Calculated properties

| Formula | Symmetry | Theory | Result |
|---|---|---|---|
| Bi3CuBa | Pmn2_1 | r²SCAN+rVV10 | 5d-projected local density of states at the Fermi level per eV per barium atom 0.31; 3d-projected local density of states at the Fermi level per eV per copper atom 0.13; 6s-projected local density of states at the Fermi level per eV per bismuth atom 0.040; 6p-projected local density of states at the Fermi level per eV per bismuth atom 0.58 |
| Pd3MnBi2O8 | P-1 | r²SCAN+U | Js 0.23 T; Fermi-level spin polarization 64 % |
| Ir2RuV | Ama2 | r2SCAN meta-GGA | Drude plasma frequency 4.19 eV; vF,rms 3.36 ×10⁵ m/s; product of resistivity and mean free path 11.0 ×10⁻¹⁶ Ω m²; smallest principal plasma frequency 4.00 eV; plasma frequency along the direction where it is highest 4.46 eV; resistivity scaling figure of merit ρλ for the best axis 10.3 ×10⁻¹⁶ Ω m² |
| C15H14N2O6 | P-1 | r²SCAN+rVV10 | ΔEf -0.28 eV per atom |